Compound, Space group, System, Functional, Unrelaxed E_sep (opening δ = 2.2 Å) [J/m²], Rigid separation energy in the large-separation limit [J/m²]
Si, "Fd-3m, no. 227", "cleavage fracture on a (111) plane decorated with Sn_Si substitutional defects, Sn areal density 1.95 nm⁻², i.e. 1 per 4 in-plane primitive cells, uncharged cell, interlayer spacing 2.36 Å at the cut", DFT-r2SCAN, 2.933, 3.074